Simulation summary

- Hf9Zr in P-6m2: DFT-LDA DOS within ~0.4 eV of E_F 0.918 states/eV per atom
- Ru2CoAl3 in Cmmm: r2SCAN+rVV10 (remark: doubtful) DOS within ~0.4 eV of E_F 0.585 states/eV per atom
- Laves phase KBi2, Ag atom occupying a Bi lattice site, 1 in 16: DFT-LDA (remark: doubtful: the k-mesh, or the interpolation on it, may be too coarse) DOS within ~0.4 eV of E_F 0.272 states/eV per atom
- IrCoCu2Al4 in Cmm2, Pd atom occupying a Cu lattice site, 1 in 8: DFT (PBEsol) DOS within ~0.4 eV of E_F 0.114 states/eV per atom